Formula, Symmetry, Theory, Remark, Formation energy [eV per atom]
Co2Rh3Al3, P4/mmm, HSE, -, -0.88
Cu3Ni2, P-3m1, HSE, doubtful: it includes the strain energy of another functional's geometry, 0.35
Na4SrCS, P-6m2, DFT-LDA, doubtful: it includes the strain energy of another functional's geometry, 0.06
AgNi8CuSn2, P3m1, HSE, doubtful: it includes the strain energy of another functional's geometry, 0.08
Li8SnGeO8, Amm2, MACE-MPA-0 (machine-learned potential), -, -2.04
MgHf3N, Pm-3m, WC, -, -0.71
Bi6O8S, R-3, OFR2, doubtful: it includes the strain energy of another functional's geometry, -1.15
ZrTi5C4, P3m1, MS-PBEl, doubtful: it includes the strain energy of another functional's geometry, -0.72
Ca4CdSn2, R-3m, DFT-LDA, -, -0.67
SrTa7O9, P4/mmm, OFR2, -, -2.37
GaVO4, Pnc2, GGA-PBEsol, -, -2.14
CaAg6Sn2, P4/mmm, WC, -, -0.15